Calculated properties

Formula, Symmetry, System, Method, Remark, Result
Heusler YCu₂In, Fm-3m, "(110) face, t_film = 6.9 Å", r²SCAN+SOC, -, WF 3.72 eV
LiLa2FeO6, R-3, "Cr substituting for Li, 1 in 4", r²SCAN, not the ground state, net spin magnetisation per cell 17 μ_B; largest single-site spin moment (m_max) 3.158 μ_B
ZrS₂Br₂, -, "Sb-for-S substitution (site 1 of 2) in a sheet, 25% Sb doping", LDA, doubtful, ionisation energy 5.52 eV
CaCuP2, -, "(100) film, about 10 Å thick (on the ordered crystal's own axes)", HSEsol, -, WF 3.93 eV
HfPdCuGa, F-43m, "(110) face, t_film = 8.8 Å", PBEsol, -, electronic density of states near the Fermi level (within about 0.2 eV) 0.631 states/eV per atom
In₅P₄As, I-4, -, PBEsol, -, average electron effective mass 0.03 m₀
CaYSe₂, P4/mmm, "S-for-Se substitution (next to 4 Ca and 2 Y), 25% S doping", MS2, -, electronic density of states near the Fermi level (within about 0.4 eV) 0.301 states/eV per atom
LuB₂C, Pbam, "(010) face, t_film = 13.5 Å", r²SCAN, -, calculated bandgap energy 0.00 eV
SrIn2I4, C2/m, "(100) surface, 12.2 Å film", HSE06, -, ionisation energy 6.13 eV
LaRh₆Sn₄, P-6m2, -, HSE06, -, elastic stiffness coefficient c33 222.2 GPa; elastic stiffness coefficient c44 76.47 GPa; Hill-averaged Poisson ratio 0.338
Tl₂MnCl₂Br₄, I4/mmm, "neutral Cl interstitial, supercell of 36 atoms", r²SCAN, doubtful, net spin magnetisation per cell 13 μ_B
AcScTeO6, P312, "(11-20) surface, 8.0 Å film", r²SCAN, -, surface formation energy 1.35 J/m2